Simulation summary

Crystal & System & Theory & Remark & Result \\
\hline
elementary step SiH3N(CH3)2* → SiH2N(CH3)2* + H* on the Ni/Si-terminated NiSi(111) surface precovered by 1.9 acac nm⁻² & 1.54 nm² cell, acac: acetylacetonate & optB88-vdW//rev-vdW-DF2 & the same calculation in rev-vdW-DF2 missed its lab check on clean surfaces' barriers; an adsorbed state may be short-lived; the saddle has no imaginary mode on a rigid slab & activation energy (Ea) relative to the adsorbed reactant state 0.36 eV \\
cyclo[C(CH3)CH2CH2CH2CH](ads) → cyclo[C(CH3)CH2CH2CHCH](ads) + H(ads) on Al-terminated ZrAl3(110) (D0_23 structure) & - & r²SCAN+rVV10//rev-vdW-DF2 & the same calculation in rev-vdW-DF2 missed its lab check & activation energy (Ea) relative to the adsorbed reactant state 1.03 eV; transition-state level on the energy profile, with the gas-phase reactant as zero 0.18 eV \\
SiICH3(ads) → CH3(ads) + SiI(ads) on Mo5Si3(110) with Si termination & - & r²SCAN+rVV10//rev-vdW-DF2 & the same calculation in rev-vdW-DF2 missed its lab check & activation energy (Ea) relative to the adsorbed reactant state 1.64 eV \\
Ta(CH3)3Cl2* → Ta(CH3)2Cl2* + CH3* step on Si-terminated TaSi2(10-12) already holding 3.9 N(CH3)2* per nm² & 1.53 nm² of surface per periodic cell & RPBE//rev-vdW-DF2 & the layer rearranges into a higher form than its reference, and a lower one may exist; getting through the layer probably has a higher barrier; the reactant is unbound in this method, so this means little & activation energy (Ea) relative to the adsorbed reactant state 4.69 eV \\
reaction CH3OH* → CH3* + OH* on Rh(111) precovered with 1.3 hfac per nm² & 1.57 nm² cell, hfac: hexafluoroacetylacetonate & rev-vdW-DF2 & this method missed its lab check on clean surfaces' barriers; the barrier may be too high, as the path starts above the reactants' lowest state & activation energy (Ea) relative to the adsorbed reactant state 2.16 eV; activation energy of the reverse reaction from the separately adsorbed products 2.16 eV; transition-state level on the energy profile, with the gas-phase reactant as zero 1.00 eV \\
reaction AlCpI* → AlI* + (Cp)* on Al-terminated NiAl(100) & - & RPBE//rev-vdW-DF2 & an adsorbate's ring lies on the surface, and has nearly left its metal; the barrier may be far too high, as the path may not begin at the reactant's lowest pose; further bonds break past the saddle & activation energy (Ea) relative to the adsorbed reactant state 0.41 eV \\
reaction (Cp)* → cyclo[CCHCHCHCH]* + H* on Si-terminated hexagonal MoSi2(10-11) & - & rev-vdW-DF2 & this method missed its lab check & activation energy (Ea) relative to the adsorbed reactant state 1.22 eV \\
the reaction SiH2I2* → SiH2I* + I* on Co/Si-terminated CoSi(100) precovered with 3.4 CH2CHCH2 per nm² & 1.17 nm² cell & rev-vdW-DF2 & this method missed its lab check on clean surfaces' barriers; the layer rearranges into a higher form than its reference, and a lower one may exist; it may split as it lands; the barrier may be too high, as the path starts above the reactants' lowest state & activation energy (Ea) relative to the adsorbed reactant state 0.67 eV \\
AlH3Cl* → AlH3* + Cl* on the Al-terminated Ni2Al3(10-11) surface & - & r²SCAN+rVV10//rev-vdW-DF2 & the same calculation in rev-vdW-DF2 missed its lab check & activation energy (Ea) relative to the adsorbed reactant state 0.37 eV \\
the reaction cyclo[C(CH2)CCHCHCH]* → cyclo[CCCHCHCH]* + CH2* on Si-terminated ZrSi2(021) (axes c < a < b) & - & optB88-vdW//rev-vdW-DF2 & the same calculation in rev-vdW-DF2 missed its lab check; the barrier may be far too high, as the path may not begin at the reactant's lowest pose & activation energy (Ea) relative to the adsorbed reactant state 1.43 eV \\
reaction Hf(CH3O)(MeCp)2N* → Hf(CH3O)(MeCp)2* + N* on Hf/N-terminated HfN(100) & - & optB88-vdW//rev-vdW-DF2 & the same calculation in rev-vdW-DF2 missed its lab check & activation energy (Ea) relative to the adsorbed reactant state 2.73 eV \\
reaction SiHCl3* → SiHCl2* + Cl* on Ru/Si-terminated CsCl-type RuSi(110) precovered with 12.3 O per nm² & 0.97 nm² of surface per periodic cell & RPBE//rev-vdW-DF2 & the surface itself rearranges; the layer rearranges into a lower form than its reference; the layer has a lower arrangement that the search missed; the barrier may be too high, as the path starts above the reactants' lowest state; counts from the reactant's rearranged layer; the top may be too high, as its layer is in a higher form than the reactant's; the search may have missed a lower arrangement of the layer; may include a further rebuilding of the surface; the reactant is unbound in this method, so this means little & activation energy (Ea) relative to the adsorbed reactant state 3.71 eV \\
the reaction SiCl4* → SiCl3* + Cl* on Si-terminated NiSi2(111) precovered with 15.6 Ni per nm² & 1.15 nm² cell & optB88-vdW//rev-vdW-DF2 & the same calculation in rev-vdW-DF2 missed its lab check on clean surfaces' barriers; DFT didn't follow the whole path & activation energy (Ea) relative to the adsorbed reactant state 0.28 eV; activation energy of the reverse reaction from the separately adsorbed products 1.30 eV; transition-state level on the energy profile, with the gas-phase reactant as zero -0.61 eV \\
surface reaction SiF2CH3_ads → SiFCH3_ads + F_ads on C54-type TiSi2(131) terminated by both Si and Ti atoms (axis convention a < b < c) & - & r²SCAN+rVV10//rev-vdW-DF2 & the same calculation in rev-vdW-DF2 missed its lab check; a reactant or product has no intact minimum; further bonds break past the saddle & activation energy (Ea) relative to the adsorbed reactant state 0.06 eV \\
CHCCHCO* fragmentation step giving CHCCH* + CO* on a RuAl(110) slab with an Al/Ru mixed termination & - & rev-vdW-DF2 & this method missed its lab check & activation energy (Ea) relative to the adsorbed reactant state 0.71 eV; transition-state level on the energy profile, with the gas-phase reactant as zero -3.61 eV \\
the reaction W(CH3)* → W* + CH3* on Si-terminated tetragonal WSi2(112) precovered with 4.8 CH per nm² & 1.24 nm² cell & RPBE//rev-vdW-DF2 & the surface itself rearranges; only an estimate, as no saddle converged & activation energy (Ea) relative to the adsorbed reactant state 1.51 eV; ΔΔE_TS (covered − clean, each vs. gas phase) 1.06 eV \\
dissociation of adsorbed SiH3CH3 into adsorbed SiH2CH3 and adsorbed H on the Si-terminated (011) surface of PtSi (b < a < c setting) precovered with 6.3 Cl per nm² & 1.58 nm² of surface per periodic cell & optB88-vdW//rev-vdW-DF2 & the same calculation in rev-vdW-DF2 missed its lab check on clean surfaces' barriers; the surface itself rearranges & activation energy (Ea) relative to the adsorbed reactant state 0.64 eV; activation energy of the reverse reaction from the separately adsorbed products 0.59 eV; transition-state level on the energy profile, with the gas-phase reactant as zero 0.32 eV \\
the reaction RuCl2(CO)3* → RuCl2(CO)2* + CO* on Ru(0001) precovered with 7.9 CO per nm² & 1.02 nm² cell & r²SCAN+rVV10//rev-vdW-DF2 & the same calculation in rev-vdW-DF2 missed its lab check on clean surfaces' barriers & activation energy (Ea) relative to the adsorbed reactant state 0.39 eV; transition-state level on the energy profile, with the gas-phase reactant as zero -2.82 eV; ΔΔE_TS (covered − clean, each vs. gas phase) 2.40 eV \\
dissociation of adsorbed HCl into Cl* and H* on Mo(110) at a Cl precoverage of 8.0 nm⁻² & 1.12 nm² of surface per periodic cell & r²SCAN+rVV10//rev-vdW-DF2 & the same calculation in rev-vdW-DF2 missed its lab check on clean surfaces' barriers; an adsorbed state may be short-lived; the layer rearranges into a higher form than its reference, and a lower one may exist; the saddle is mainly another motion than the bond's breaking & activation energy (Ea) relative to the adsorbed reactant state 0.49 eV \\
elementary step SiCl4(ads) → SiCl3(ads) + Cl(ads) on CO-precovered (5.7 nm⁻²) δ-Ni2Si(100) with Ni termination, indexed in the b < a < c setting & 1.05 nm² of surface per periodic cell & rev-vdW-DF2 & this method missed its lab check on clean surfaces' barriers; the layer rearranges into a higher form than its reference, and a lower one may exist & activation energy (Ea) relative to the adsorbed reactant state 0.65 eV \\
surface reaction CHNH(a) → CH(a) + NH(a) on (Sc,Si)-terminated ScSi(010) in the c < a < b axis convention & - & r²SCAN+rVV10//rev-vdW-DF2 & the same calculation in rev-vdW-DF2 missed its lab check & activation energy (Ea) relative to the adsorbed reactant state 1.25 eV \\
SiH3N(CH3)2* dissociation to N(CH3)2* and SiH3* on the Si-terminated Mo3Si(110) surface at a precoverage of 16.3 O nm⁻² & 1.35 nm² of surface per periodic cell & rev-vdW-DF2 & this method missed its lab check on clean surfaces' barriers; the surface itself rearranges; the layer rearranges into a lower form than its reference; it may split as it lands; the barrier may be too high, as the path starts above the reactants' lowest state; counts from the reactant's rearranged layer; the top may be too high, as its layer is in a higher form than the reactant's; the search may have missed a lower arrangement of the layer; may include a further rebuilding of the surface & activation energy (Ea) relative to the adsorbed reactant state 2.42 eV \\
CNH* → CN* + H* on Si-terminated HfSi(210) (b < c < a) & - & r²SCAN+rVV10//rev-vdW-DF2 & the same calculation in rev-vdW-DF2 missed its lab check & activation energy (Ea) relative to the adsorbed reactant state 1.00 eV \\
reaction Ir(EtCp)(cod)* → Ir(cyclo[CCH2CH2CHCHCH2CH2CH])(EtCp)* + H* on Ir(211) & cod: 1,5-cyclooctadiene & r²SCAN+rVV10//rev-vdW-DF2 & the same calculation in rev-vdW-DF2 missed its lab check; an adsorbate's ring lies on the surface, and has nearly left its metal & activation energy (Ea) relative to the adsorbed reactant state 0.27 eV \\